At the SG4 level, the point defect Ni_Ag in Hf₂AgCu (No. 99) (site fraction 1/8) shows a density of states within about 0.4 eV of the Fermi level of 0.539 states/eV per atom.